Computed values

When O2/zb-ZnS(110) (clean) (adsorbed as the whole molecule, 0.82 per square nanometre) is calculated with r2SCAN+rVV10, the shortest bond from adsorbate O to surface Zn is 2.56 Å and the largest change in O-O bond length on adsorption is 0.001 Å.